| crystal | space group | theory | result |
|---|---|---|---|
| ZrIrBi | F-43m, cubic | r²SCAN shifted to the HSE06 gap + spin-orbit coupling | refractive index in the long-wavelength limit 4.08; ε_inf 16.7; real part of the complex refractive index at 589 nm 4.82; absorption threshold for vertical transitions at α = 1 μm⁻¹ 0.87 eV; computed energy difference ΔE (absorption onset minus band gap) 0.09 eV; absorption threshold for vertical transitions at α = 10 μm⁻¹ 2.02 eV |
| ErLuAg2O4 | P-3m1 | r²SCAN shifted to the HSE06 gap | refractive index in the long-wavelength limit 2.08; ε_inf 4.34; real part of the complex refractive index at 589 nm 2.15; long-wavelength birefringence 0.068; birefringence Δn at 589 nm 0.087; Abbe's number 22 |